Simulation summary

[PBEsol] sphalerite-type Al0.67Sc0.33N with La occupying 8.33% of the cation sublattice, stress-free, one quasi-random Al28Sc16La4N48 cell (remark: not checked against measurements): unit-cell parameter a = 4.622 Å
[PBE0-D4//rev-vdW-DF2] solid phase of Mn(CO)5I, molecular crystal, space group Cmcm, 2 formula units per primitive cell (remark: the same calculation in rev-vdW-DF2 missed its lab check on differences between like compounds; melting and decomposition are ignored; this method overstates metal-organics' vapor pressures, on average over tenfold): log10 of the vapor pressure in Pa at -50 °C = -3.0, log10 of the vapor pressure in Pa at 0 °C = 0.4, log10 of the vapor pressure in Pa at 25 °C = 1.6, log10 of the vapor pressure in Pa at 50 °C = 2.7, sublimation temperature T_sub at a vapour pressure of 1 mmHg = 309 K
[r2SCAN] amorphous In-Zn oxide (In:Zn = 1:3), O atom (bonded to 3 In and 1 Zn; 2.27 Å from the defect) at interstitial H (charge +1; as a hydroxyl; nearest metals Zn at 2.4 Å, Zn at 2.4 Å, Zn at 2.4 Å, In at 2.5 Å and In at 2.7 Å) (remark: such values missed their lab check; a learned potential made the glass): ¹⁷O quadrupolar coupling constant C_Q = 2.01 MHz, EFG asymmetry parameter η = 0.51
[r²SCAN+rVV10] P21/c monoclinic phase of ZrO2 with Ge dopants occupying 12.5% of cation sites, stress-free, one quasi-random Zr28Ge4O64 cell (remark: the monoclinic phase is strongly distorted): volumetric mass density = 5.798 g/cm³, effective phonon frequency of the polar modes = 332 cm-1
[r²SCAN on r²SCAN+rVV10 geometries] adsorbate-free W(110), adsorbed product of the step aniline → NHPh* + H* (aniline dissociates at a bond to H), coverage 0.88 per nm² (remark: the product may have lower forms): WF after adsorption = 3.95 eV
[r²SCAN+rVV10] one Pd atom on free-standing 1L 1H-MoS2 with a 21.8°-misoriented 5-7 tilt boundary with S-S bonds, at the transition state for passing through: sheet deformation energy = 1.67 eV
[a collision-limit estimate on ωB97M-V//PBE0-D3(BJ)] gas-phase reaction AlMe3(PH3) → AlMe3 + PH3 (remark: not checked against measurements; at the collision or kT/h limit): maximum possible log10 k∞ at 200 °C, k∞ in s⁻¹ = 13.0, maximum possible log10 k∞ at 300 °C, k∞ in s⁻¹ = 13.1
[r²SCAN+rVV10] clean (100)-oriented TiN surface, reaction RuCp2 → C10H9Ru* + H* (by C-H scission, on the surface's metal atoms; RuCp2 = bis(cyclopentadienyl)ruthenium) at a full inhibitor layer of acetic acid (bound by AcOH → C2H3O2* + ½ H2; 5.6 per nm²), less one molecule per cell,, 1.78 nm² cell (remark: not checked against measurements; other bonds change too): reaction energy to the adsorbed products, relative to the separated reactants = 0.51 eV
[rev-vdW-DF2//r²SCAN+rVV10] H-covered diamond(001)-2×1, neutral P atom on C's site, 1.01 nm² cell (remark: r2SCAN+rVV10 missed its lab check; a carrier lies partly on the slab's underside; its electronic state is in doubt): E(layer 2) − E(layer 9) = -2.08 eV, segregation energy from the ninth to the third atomic layer (between the dimer rows), negative if favourable = -1.52 eV, segregation energy from the ninth to the third atomic layer (under a dimer row), negative if favourable = 0.21 eV, E_seg(9→4), inter-row site, negative = favourable = -0.83 eV, segregation energy from the ninth to the fourth atomic layer (under a dimer row), negative if favourable = 0.42 eV, segregation energy from the ninth to the sixth atomic layer, negative if favourable = -0.04 eV
[r²SCAN + Boltzmann transport] TiB (Pnma) (remark: this method missed its lab check): ρa(295 K), phonon-limited = 24.5 uOhm cm, ρb(295 K), phonon-limited = 9.72 uOhm cm, c-axis phonon-limited resistivity at 295 K = 21.3 uOhm cm, average electrical resistivity over crystal directions at 295 K, phonon scattering only = 15.7 uOhm cm
[LAK on r²SCAN geometries] amorphous In-Zn oxide (In:Zn = 2:1), O atom (neighbours In at 2.12 Å (which has 5 O), In at 2.16 Å (5 O), In at 2.20 Å (4 O), In at 2.30 Å (6 O); 2.41 Å from the defect) at an O vacancy (charge +1; the missing O was bonded to 3 In and 1 Zn; nearest metals In at 1.8 Å, In at 2.2 Å, Zn at 2.2 Å, In at 2.8 Å and In at 3.6 Å) (remark: not checked against measurements; a learned potential made the glass; it may ionize in a larger cell; this form is never the stable one in HSE06): ¹⁷O a_iso = -66.2 MHz, principal value of A(¹⁷O) with the smallest magnitude = -57.5 MHz, intermediate-magnitude ¹⁷O A-tensor principal component = -57.7 MHz, ¹⁷O hyperfine tensor eigenvalue of greatest magnitude = -83.4 MHz
[harmonic transition-state theory on rev-vdW-DF2] SiCl3I* → SiCl2I* + Cl* step on the Ni-terminated δ-Ni2Si(100) slab (axes b < a < c) (remark: this method missed its lab check on barriers; the saddle is mainly another motion than the bond's breaking): log10 of the rate constant of the forward reaction in s⁻¹ at 200 °C = 9.3, log10 of the rate constant of the forward reaction in s⁻¹ at 300 °C = 9.9, log10 of the rate constant of the forward reaction in s⁻¹ at 400 °C = 10.3, log10 of the reactive sticking coefficient at 300 °C = 0.0